DFT results

At the r²SCAN+SOC level, a Li_Pd center in SrPd2GeP in I4mm, tetragonal (1 of 10 replaced) (remark: doubtful: it includes the strain energy of another functional's geometry) shows a substitution energy of -0.09 eV.
At the PET-OMat-S (machine-learned potential) level, Au3TaS4 in P-43m, cubic shows a Poisson's ratio (Hill average) of 0.240, a longitudinal speed of sound in a polycrystal of 3.135 km/s, a transverse speed of sound in a polycrystal of 1.835 km/s and an elastic Debye temperature of 200.9 K.
At the r2SCAN level, a neutral V_Ge center (next to 1 Ge and 3 Si) in Sn3Ge3Si4 in Cm, monoclinic (relative to the pure elements, supercell of 30 atoms) (remark: doubtful: a label or description may not fit the structure that was computed) shows a formation energy of 2.23 eV.
At the PBEsol level, the HfWO4 (100) surface in Cmmm, orthorhombic (13.5 Å thick) shows a work function of 4.71 eV.